Computed values

Within PBE0-D3(BJ) on r2SCAN+rVV10 geometries, one H2O molecule in vitreous SiO2 (at the bottleneck of one simulation cell, centered 1.96 Å from the nearest atom of the unperturbed glass, shortest guest–host contact O···Si 2.01 Å) (remark: the same calculation in r2SCAN+rVV10 missed its lab check on average over such films; a learned potential made the glass; what the saddle joins is unconfirmed; the barrier is only a lower bound for its path) is found to have an energy barrier for permeation from the gas phase to the highest saddle point on the most favourable path through the glass of 0.21 eV and a migration barrier from the lowest-energy site to the highest saddle point on the most favorable path through the glass of 0.60 eV.